{"compound": "wurtzite GaN with Cr on 16.7% of the cation sites", "system": "stress-free, one quasi-random Ga40Cr8N48 cell, uniform polarization reversal through the layered hexagonal structure", "method": "DFT-LDA", "remark": "not checked against measurements", "polarization switching barrier [meV per formula unit]": 347.4, "energy offset of the reversed-polarization state from the starting state, without dopant migration [meV per formula unit]": 4.4}
{"compound": "polar orthorhombic Hf0.5Zr0.5O2 (space group Pca2₁)", "system": "(011) layer under equibiaxial strain of +1%, one Hf16Zr16O64 special quasi-random cell, domain-wall-free switching through Pbcm with oxygen displaced across the cation layers", "method": "r2SCAN+rVV10", "remark": "not checked against measurements", "polarization switching barrier [meV per formula unit]": 149.8, "spontaneous polarisation along c, taken as half the switched charge [μC/cm²]": 68.6, "spontaneous polarisation normal to the film surface, Ps,⊥ [μC/cm²]": 48.0}
{"compound": "polar orthorhombic (Pca21) ZrO2 with Y on 6.25% of the cation sites and Cl on 3.12% of the anion sites", "system": "cell relaxed to zero stress, single Zr30Y2O62Cl2 SQS, all units switched together via the tetragonal structure", "method": "r2SCAN+rVV10", "remark": "not checked against measurements", "polarization switching barrier [meV per formula unit]": 68.2, "energy offset of the reversed-polarization state from the starting state, without dopant migration [meV per formula unit]": 4.4, "spontaneous polarisation along c, taken as half the switched charge [μC/cm²]": 51.4}
{"compound": "polar Pca2₁ phase of Hf0.5Zr0.5O2 with 6.25 cat.% Ca and compensating vacancies on 3.12% of O sites", "system": "(001) layer under equibiaxial strain of +2%, one Hf15Zr15Ca2O62 special quasi-random cell, domain-wall-free switching with interchange of spacer and polar sublayers", "method": "r2SCAN+rVV10", "remark": "not checked against measurements", "polarization switching barrier [meV per formula unit]": 33.0, "energy offset of the reversed-polarization state from the starting state, without dopant migration [meV per formula unit]": 29.4, "spontaneous polarisation along c, taken as half the switched charge [μC/cm²]": 38.5}
{"compound": "Pca2₁ ZrO2 with an uncompensated oxygen-vacancy concentration of 1.56% of the O sublattice", "system": "(001) film at 0% biaxial strain, Zr32O63 cell, lowest unconstrained path found for polarization reversal in 32 formula units", "method": "HSE06 on r2SCAN+rVV10 geometries", "remark": "not checked against measurements; a path that begins at a vacancy wasn't tried", "polarization switching barrier [meV per formula unit]": 38.1}
{"compound": "polar orthorhombic (Pca21) ZrO2 with V on 12.5% of the cation sites and N on 6.25% of the anion sites", "system": "zero external stress, one special quasi-random Zr28V4O60N4 cell, domain-wall-free switching with interchange of the spacer and polar layers", "method": "DFT (PBEsol)", "remark": "not checked against measurements; the polar phase is strongly distorted; a more distorted form of the stress-free polar phase is lower", "polarization switching barrier [meV per formula unit]": 21.4, "energy offset of the reversed-polarization state from the starting state, without dopant migration [meV per formula unit]": 18.1, "spontaneous polarisation along c, taken as half the switched charge [μC/cm²]": 34.3}
{"compound": "Pca2₁ HfO2 with Y on 6.25% and V on 6.25% of the cation sites", "system": "stress-free, one Hf28Y2V2O64 SQS, homogeneous ferroelectric reversal, oxygen shifting across the cation planes via the Pbcm phase", "method": "r2SCAN meta-GGA", "remark": "not checked against measurements", "polarization switching barrier [meV per formula unit]": 150.8, "energy offset of the reversed-polarization state from the starting state, without dopant migration [meV per formula unit]": 6.4, "spontaneous polarisation along c, taken as half the switched charge [μC/cm²]": 80.3}
{"compound": "Al0.75Sc0.25N in the wurtzite structure with 2.08% of its cations and 2.08% of its nitrogen atoms removed to form compensating vacancies", "system": "zero stress, one Al35Sc12N47 SQS supercell, coherent switching path through the planar layered-hexagonal structure", "method": "r2SCAN meta-GGA", "remark": "not checked against measurements", "polarization switching barrier [meV per formula unit]": 100.6, "energy offset of the reversed-polarization state from the starting state, without dopant migration [meV per formula unit]": 2.0}